compound & case & theory & remark & QTAIM charge of the Ti atom [e] & total Bader charge of the ligands [e] & Δz(Ti), outward positive [Å] & minimum Ti-surface bond length [Å] & number of surface bonds retained by the Ti atom \\
\hline
bare rutile TiO2(110) & top Ti atom (originally bonded to 5 O) carrying 1 acnac (the surface has 1 H on its O atoms; acnac = 4-iminopent-2-en-2-olate), 1.15 nm² cell & r²SCAN+rVV10 & a state may be metastable; sensitive to the slab's thickness & 2.38 & -0.48 & 0.25 & 1.92 & 5 \\